Computed values

compound  space group  method  result
ordered In0.6Ga0.4  C2/c  DFT (r2SCAN)  5s-projected local density of states at the Fermi level per eV per indium atom 0.094; 5p-projected local density of states at the Fermi level per eV per indium atom 0.27; 4s-projected local density of states at the Fermi level per eV per gallium atom 0.064; 4p-projected local density of states at the Fermi level per eV per gallium atom 0.34
lanthanum bismuth antimonide (La8Bi3Sb3)  C2  r2SCAN+rVV10  5d-projected local density of states at the Fermi level per eV per lanthanum atom 1.49; 4f-projected local density of states at the Fermi level per eV per lanthanum atom 0.11; 6s-projected local density of states at the Fermi level per eV per bismuth atom 0.008; 6p-projected local density of states at the Fermi level per eV per bismuth atom 0.13; 5s-projected local density of states at the Fermi level per eV per antimony atom 0.009; 5p-projected local density of states at the Fermi level per eV per antimony atom 0.12
Y8Bi3SbTe4  R-3m  r2SCAN+rVV10  5p-projected local density of states at the Fermi level per eV per tellurium atom 0.070
AuGe3Te4  Imm2  r2SCAN+rVV10  5d-projected local density of states at the Fermi level per eV per gold atom 0.24; 4s-projected local density of states at the Fermi level per eV per germanium atom 0.083; 4p-projected local density of states at the Fermi level per eV per germanium atom 0.15; 5s-projected local density of states at the Fermi level per eV per tellurium atom 0.015; 5p-projected local density of states at the Fermi level per eV per tellurium atom 0.32
MnPd6Au3  Pbam  DFT (r2SCAN)  3d-projected local density of states at the Fermi level per eV per manganese atom 0.075; 4d-projected local density of states at the Fermi level per eV per palladium atom 0.66; 5d-projected local density of states at the Fermi level per eV per gold atom 0.15
CoGaSn intermetallic  I4/mmm  DFT (r2SCAN)  3d-projected local density of states at the Fermi level per eV per cobalt atom 0.62; 4s-projected local density of states at the Fermi level per eV per gallium atom 0.018; 4p-projected local density of states at the Fermi level per eV per gallium atom 0.12; 5s-projected local density of states at the Fermi level per eV per tin atom 0.058; 5p-projected local density of states at the Fermi level per eV per tin atom 0.15
NbFeRh2 intermetallic  P4/mmm  DFT (r2SCAN)  4d-projected local density of states at the Fermi level per eV per niobium atom 0.40; 3d-projected local density of states at the Fermi level per eV per iron atom 0.76; 4d-projected local density of states at the Fermi level per eV per rhodium atom 0.27
barium lanthanum platinum telluride (BaLaPtTe3)  Cmcm  r2SCAN+rVV10  5d-projected local density of states at the Fermi level per eV per barium atom 0.11; 5d-projected local density of states at the Fermi level per eV per lanthanum atom 0.24; 4f-projected local density of states at the Fermi level per eV per lanthanum atom 0.11; 5d-projected local density of states at the Fermi level per eV per platinum atom 0.99; 5s-projected local density of states at the Fermi level per eV per tellurium atom 0.010; 5p-projected local density of states at the Fermi level per eV per tellurium atom 0.46
ZrNb2Mn3 intermetallic  P4/mmm  DFT (r2SCAN)  4d-projected local density of states at the Fermi level per eV per zirconium atom 0.84; 4d-projected local density of states at the Fermi level per eV per niobium atom 0.68; 3d-projected local density of states at the Fermi level per eV per manganese atom 0.68
Ti4AuSiC2  P-6m2  DFT (r2SCAN)  3d-projected local density of states at the Fermi level per eV per titanium atom 0.82; 5d-projected local density of states at the Fermi level per eV per gold atom 0.067; 3p-projected local density of states at the Fermi level per eV per silicon atom 0.12; 2p-projected local density of states at the Fermi level per eV per carbon atom 0.077
Sr2YPdO6  Fm-3m  DFT (r2SCAN)  4d-projected local density of states at the Fermi level per eV per strontium atom 0.068; 4d-projected local density of states at the Fermi level per eV per yttrium atom 0.019; 4d-projected local density of states at the Fermi level per eV per palladium atom 1.11; 2p-projected local density of states at the Fermi level per eV per oxygen atom 0.51
Tm3Rh3Ga8 intermetallic  Immm  DFT (r2SCAN)  5d-projected local density of states at the Fermi level per eV per thulium atom 0.57; 4d-projected local density of states at the Fermi level per eV per rhodium atom 0.67; 4s-projected local density of states at the Fermi level per eV per gallium atom 0.032; 4p-projected local density of states at the Fermi level per eV per gallium atom 0.34